We ran r2SCAN+rVV10 on a-In₀.₇₄Si₀.₂₆O₁.₆₃ (remark: a learned potential made the glass; this method failed its lab check; its conductivities tend to be low) and found that its AF thermal conductivity at 100 K is 0.396 W/m·K, its AF thermal conductivity at 150 K is 0.512 W/m·K, its AF thermal conductivity at 200 K is 0.589 W/m·K, its AF thermal conductivity at 250 K is 0.642 W/m·K, its AF thermal conductivity at 400 K is 0.725 W/m·K and its AF thermal conductivity at 500 K is 0.751 W/m·K.
When amorphous Hf41Zr39Al20 oxide is calculated with r2SCAN+rVV10 (remark: a learned potential made the glass; this method failed its lab check; its conductivities tend to be low), the AF thermal conductivity at 600 K is 1.09 W/m·K.
When amorphous silicon aluminum lanthanum oxynitride (Si₀.₄₁Al₀.₃La₀.₂₉O₀.₉₉₉N₀.₄₇) is calculated with r2SCAN+rVV10 (remark: a learned potential made the glass; this method failed its lab check; its conductivities tend to be low), the AF thermal conductivity at 600 K is 0.961 W/m·K.
When a-Se₀.₄₃Ge₀.₃₄Si₀.₂₃ is calculated with r2SCAN+rVV10 (remark: a learned potential made the glass; this method failed its lab check; its conductivities tend to be low), the AF thermal conductivity at 600 K is 0.213 W/m·K.
When a-Se₀.₄₅Ge₀.₃₄As₀.₂₁ is calculated with r2SCAN+rVV10 (remark: a learned potential made the glass; this method failed its lab check; its conductivities tend to be low), the AF thermal conductivity at 100 K is 0.150 W/m·K, the AF thermal conductivity at 150 K is 0.161 W/m·K, the AF thermal conductivity at 200 K is 0.165 W/m·K, the AF thermal conductivity at 250 K is 0.168 W/m·K, the AF thermal conductivity at 400 K is 0.171 W/m·K and the AF thermal conductivity at 500 K is 0.171 W/m·K.
When amorphous Hf52Ba32Al16 oxide is calculated with r2SCAN+rVV10 (remark: a learned potential made the glass; this method failed its lab check; its conductivities tend to be low), the AF thermal conductivity at 100 K is 0.314 W/m·K, the AF thermal conductivity at 150 K is 0.410 W/m·K, the AF thermal conductivity at 200 K is 0.482 W/m·K, the AF thermal conductivity at 250 K is 0.534 W/m·K, the AF thermal conductivity at 400 K is 0.618 W/m·K and the AF thermal conductivity at 500 K is 0.644 W/m·K.
We ran r2SCAN+rVV10 on amorphous Ge35Te34S31 (remark: a learned potential made the glass; this method failed its lab check; its conductivities tend to be low) and found that its AF thermal conductivity at 100 K is 0.130 W/m·K, its AF thermal conductivity at 150 K is 0.139 W/m·K, its AF thermal conductivity at 200 K is 0.142 W/m·K, its AF thermal conductivity at 250 K is 0.144 W/m·K, its AF thermal conductivity at 400 K is 0.147 W/m·K and its AF thermal conductivity at 500 K is 0.147 W/m·K.
When a-Hf₀.₈Ta₀.₁₅La₀.₀₅Ox is calculated with r2SCAN+rVV10 (remark: a learned potential made the glass; this method failed its lab check; its conductivities tend to be low), the AF thermal conductivity at 600 K is 0.966 W/m·K.
We ran r2SCAN+rVV10 on a-Te₀.₅₇Ge₀.₂₃Sn₀.₁₄Si₀.₀₆ (remark: a learned potential made the glass; this method failed its lab check; its conductivities tend to be low) and found that its AF thermal conductivity at 600 K is 0.149 W/m·K.
When amorphous Nb48Hf26Y20Zr6 oxide is calculated with r2SCAN+rVV10 (remark: a learned potential made the glass; this method failed its lab check; its conductivities tend to be low), the AF thermal conductivity at 100 K is 0.416 W/m·K, the AF thermal conductivity at 150 K is 0.567 W/m·K, the AF thermal conductivity at 200 K is 0.677 W/m·K, the AF thermal conductivity at 250 K is 0.757 W/m·K, the AF thermal conductivity at 400 K is 0.889 W/m·K and the AF thermal conductivity at 500 K is 0.931 W/m·K.
We ran r2SCAN+rVV10 on amorphous Si76Al24 oxynitride with 57% N (remark: a learned potential made the glass; this method failed its lab check; its conductivities tend to be low) and found that its AF thermal conductivity at 100 K is 0.477 W/m·K, its AF thermal conductivity at 150 K is 0.754 W/m·K, its AF thermal conductivity at 200 K is 0.966 W/m·K, its AF thermal conductivity at 250 K is 1.12 W/m·K, its AF thermal conductivity at 400 K is 1.40 W/m·K and its AF thermal conductivity at 500 K is 1.50 W/m·K.
We ran r2SCAN+rVV10 on amorphous silicon calcium aluminum oxynitride (Si₀.₅₈Ca₀.₃₇Al₀.₀₅O₀.₇₃₇N₀.₅₇₉) (remark: a learned potential made the glass; this method failed its lab check; its conductivities tend to be low) and found that its AF thermal conductivity at 100 K is 0.451 W/m·K, its AF thermal conductivity at 150 K is 0.636 W/m·K, its AF thermal conductivity at 200 K is 0.761 W/m·K, its AF thermal conductivity at 250 K is 0.849 W/m·K, its AF thermal conductivity at 400 K is 0.999 W/m·K and its AF thermal conductivity at 500 K is 1.05 W/m·K.
When a-Al₀.₇₅P₀.₂₅O₁.₇₅ is calculated with r2SCAN+rVV10 (remark: a learned potential made the glass; this method failed its lab check; its conductivities tend to be low), the AF thermal conductivity at 600 K is 1.36 W/m·K.
We ran r2SCAN+rVV10 on a-Se₀.₃₇S₀.₃₅Ge₀.₂₈ (remark: a learned potential made the glass; this method failed its lab check; its conductivities tend to be low) and found that its AF thermal conductivity at 600 K is 0.152 W/m·K.
When amorphous silicon lanthanum zirconium oxynitride (Si₀.₆₇La₀.₂Zr₀.₁₃O₁.₀₅₁N₀.₅₆₆) is calculated with r2SCAN+rVV10 (remark: a learned potential made the glass; this method failed its lab check; its conductivities tend to be low), the AF thermal conductivity at 100 K is 0.362 W/m·K, the AF thermal conductivity at 150 K is 0.512 W/m·K, the AF thermal conductivity at 200 K is 0.623 W/m·K, the AF thermal conductivity at 250 K is 0.704 W/m·K, the AF thermal conductivity at 400 K is 0.849 W/m·K and the AF thermal conductivity at 500 K is 0.900 W/m·K.
We ran r2SCAN+rVV10 on a-Te₀.₈₈Se₀.₀₇Ge₀.₀₅ (remark: a learned potential made the glass; this method failed its lab check; its conductivities tend to be low) and found that its AF thermal conductivity at 600 K is 0.147 W/m·K.